Computed values

[DFT-r2SCAN] InGaZnO₄ (space group #10), O–Mg complex (Oᵢ–Mg_Zn), Ga and Zn ordered in rows, charge +2 (remark: such values missed their lab check): initial-state O 1s BE shift vs. pristine bulk (one atom at 3.3 Å from the defect center, lower-valued of 2 distinct environments there) = 0.18 eV, O 1s BE shift vs. defect-free bulk in the initial-state approximation (single atom 3.3 Å from the defect centre, higher-valued of 2 environments at this distance) = 0.50 eV, initial-state O 1s core-level shift ΔEB with respect to the perfect crystal for the atom at 3.4 Å from the defect centre = 0.51 eV, initial-state O 1s core-level shift ΔEB with respect to the perfect crystal for the atom at 3.6 Å from the defect centre = 0.80 eV, initial-state O 1s core-level shift ΔEB with respect to the perfect crystal for the atom at 3.8 Å from the defect centre = 1.10 eV, initial-state O 1s core-level shift ΔEB with respect to the perfect crystal for the atom at 4.0 Å from the defect centre = 0.97 eV
[DFT-HSE06] near-interface dangling-bond defect on a C atom bonded to three Si atoms, in SiO₂ on the polar (0001)/(000-1) surfaces of 4H-SiC, 0.9 Å into the 4H-SiC from interface 2, the C face, (000-1), of 4H-SiC against SiO2 (remark: one site in one model): net spin moment, q = -1 = 0.00 μ_B, d_min of the C atom (bond to Si, q = -1) = 1.785 Å, partial charge of the carbon atom from intrinsic atomic orbitals, charge state -1 = -1.20 e
[HSE06 on r2SCAN geometries] a-In-Ga-O (cation ratio In:Ga = 1:5), O atom (neighbours Ga at 1.88 Å (which has 3 O), Ga at 1.89 Å (4 O), In at 2.19 Å (5 O); 2.31 Å from the defect) at an O vacancy holding one H (charge 0; as H on metal; the missing O was bonded to 1 In and 3 Ga; nearest metals Ga at 1.9 Å, Ga at 2.1 Å, In at 2.3 Å, Ga at 2.3 Å and In at 3.5 Å) (remark: not checked against measurements; a learned potential made the glass; it may ionize in a larger cell; this form is never the stable one in HSE06): A_iso(¹⁷O) = -74.0 MHz, ¹⁷O hyperfine principal value (smallest in magnitude) = -65.4 MHz, principal ¹⁷O hyperfine coupling constant of intermediate magnitude = -65.9 MHz, principal value of A(¹⁷O) with the largest magnitude = -90.7 MHz
[RPBE] adsorbed Si atom on Si-terminated NiSi(011) (MnP structure), ideal cut, lowest-energy termination (remark: the same calculation in r2SCAN missed its lab check on pure metals' adatoms): energy barrier to migration parallel to [100] = 0.63 eV, diffusion activation energy Q = E_f + Em along [100], stoichiometric crystal at 300 °C = 0.83 eV, Em (⊥ [100]) = 0.22 eV, effective diffusion barrier across [100], formation energy plus migration barrier, stoichiometric crystal at 300 °C = 0.43 eV